| compound | space group | method | result |
|---|---|---|---|
| vanadium palladium silver sulfide (V2PdAgS4) | P-3m1, No. 164 | LDA (VWN) | average DOS within approximately ±0.2 eV of the Fermi level 0.432 states/eV per atom |
| calcium molybdenum oxide (CaMo2O5) | P2_1/m, No. 11 | GGA-PBEsol | mean first-shell distance ⟨R⟩ for the Mo site 1.773 angstrom |